With r²SCAN, we obtain for Si substituting for C in Ta3CN2 in P-6m2 (1 in 8) a substitution energy of 3.84 eV.
With r²SCAN, we obtain for Sb on the Ta site (Sb_Ta) in Pd2Ta in Immm, #71 (1 of 9 replaced) a substitution energy of 0.80 eV.